{"compound": "monoclinic Na3Tm2BiSe6", "space_group": "C2/m, no. 12", "method": "r²SCAN+rVV10", "hole band mass in a direction inclined at 7° to [100] [m₀]": 0.81, "hole effective mass along [010] [m₀]": 1.0, "m* of holes at 7° from the normal to (001) [m₀]": 6.5}